At the r2SCAN+rVV10 level, an O atom (in a molecule with no bond to the surface; bonded to H and C; accepting an H bond from O, donating an H bond to O) of intact adsorbed hexafluoroacetylacetone (enol) on α-cristobalite SiO₂(101) slab with single (Q3) silanols at a coverage of 4.9 nm⁻² (adsorbed at an areal density of 0.61/nm²) shows an O-H bond distance of 1.01 Å, an O-C bond distance of 1.31 Å, a H···A distance as acceptor A in O–H···A of 2.09 Å, a d(H···O) of the donated H-bond of 1.64 Å and a height relative to the topmost heavy atom of the surface before adsorption of 1.0 Å.
At the r2SCAN+rVV10 level, a surface O atom (bonded to H and 2 Al, and to Al of the adsorbate; donating 2 H bonds to O; 0.1 Å above the adsorbate-free surface's top heavy atom) beside the adsorbed product of the step O-H* + AlMe2(OiPr) → O-AlMe(OiPr)* + CH4 on hydroxylated α-Al₂O₃(0001) termination with 15.3 μ-OH/nm² (adsorbed at an areal density of 0.73/nm²) (remark: the product may have lower forms) shows an O-H bond distance of 0.99 Å, a smallest bond length d(O–Al) of 1.86 Å, a largest bond length d(O–Al) of 2.17 Å, a length of the O-Al bond to the adsorbed species of 1.90 Å and a shortest H···acceptor distance for H-bonds donated to O of 1.90 Å.